Simulation summary

With r²SCAN+U+rVV10, we obtain for VBr$_{2}$Cl (space group Cmcm, orthorhombic) a d$_{NN}$(V–Cl) of 2.40 Å and a d$_{NN}$(V–Br) of 2.54 Å. With r2SCAN, we obtain for Na$_{3}$Cd$_{3}$ReO$_{8}$ (space group R-3m, rhombohedral) a d$_{NN}$(Re–O) of 1.89 Å, a d$_{NN}$(Cd–O) of 2.20 Å and a d$_{NN}$(Na–O) of 2.37 Å. Calculations on Sr$_{2}$FeIr$_{2}$ (space group Immm, orthorhombic) with r2SCAN yield a d$_{NN}$(Fe–Ir) of 2.55 Å and a d$_{NN}$(Sr–Ir) of 3.16 Å. With r2SCAN, we obtain for Ra2PtAmO6 (space group Fm-3m) a d$_{NN}$(Pt–O) of 2.04 Å, a d$_{NN}$(Am–O) of 2.21 Å and a d$_{NN}$(Ra–O) of 3.00 Å. With r2SCAN, we obtain for SrPdSi$_{3}$ (space group I4mm, tetragonal) a d$_{NN}$(Pd–Si) of 2.44 Å and a d$_{NN}$(Sr–Si) of 3.23 Å. Calculations on K$_{7}$NbP$_{4}$ (space group Pmn2$_{1}$, orthorhombic) with r²SCAN+rVV10 yield a d$_{NN}$(Nb–P) of 2.40 Å, a d$_{NN}$(K–P) of 3.08 Å and a smallest potassium–potassium separation d$_{min}$ of 3.17 Å. Calculations on Hf3NbMn8 (space group P3m1) with r2SCAN yield a smallest manganese–manganese separation d$_{min}$ of 2.50 Å, a d$_{NN}$(Hf–Mn) of 2.95 Å and a d$_{NN}$(Hf–Nb) of 2.95 Å. Calculations on Zr2CTe (space group R3m) with r2SCAN yield a d$_{NN}$(Zr–C) of 2.33 Å and a d$_{NN}$(Zr–Te) of 2.95 Å. With r²SCAN+U, we obtain for Li$_{2}$V$_{3}$SbO$_{8}$ (space group R-3m, rhombohedral) a d$_{NN}$(V–O) of 1.99 Å, a d$_{NN}$(Li–O) of 2.00 Å and a d$_{NN}$(Sb–O) of 2.00 Å. With r2SCAN, we obtain for Fe2Pt5Ga (space group Pbam) a d$_{NN}$(Pt–Ga) of 2.57 Å and a d$_{NN}$(Fe–Pt) of 2.66 Å. With r²SCAN+rVV10, we obtain for K$_{2}$RaCl$_{4}$ (space group Cmcm, orthorhombic) a d$_{NN}$(K–Cl) of 3.00 Å and a d$_{NN}$(Ra–Cl) of 3.12 Å. With r2SCAN, we obtain for LaRh2Sn (space group P63/mmc) a d$_{NN}$(Rh–Sn) of 2.69 Å and a d$_{NN}$(La–Rh) of 3.08 Å. Calculations on Sc$_{5}$RuCu$_{4}$ (space group P4/mmm, tetragonal) with r2SCAN yield a d$_{NN}$(Sc–Ru) of 2.75 Å and a d$_{NN}$(Sc–Cu) of 2.79 Å. With r²SCAN+rVV10, we obtain for LaBi (space group Fm-3m) a d$_{NN}$(La–Bi) of 3.31 Å. With r2SCAN, we obtain for Sr$_{3}$Pt$_{2}$Au$_{2}$Ge$_{4}$ (space group Immm, orthorhombic) a smallest germanium–germanium separation d$_{min}$ of 2.47 Å, a d$_{NN}$(Pt–Ge) of 2.51 Å, a d$_{NN}$(Au–Ge) of 2.55 Å, a d$_{NN}$(Sr–Pt) of 3.33 Å and a d$_{NN}$(Sr–Au) of 3.34 Å. With r2SCAN, we obtain for VMoCr2 (space group F-43m) a d$_{NN}$(Mo–Cr) of 2.60 Å, a d$_{NN}$(V–Cr) of 2.60 Å and a d$_{NN}$(V–Mo) of 2.60 Å.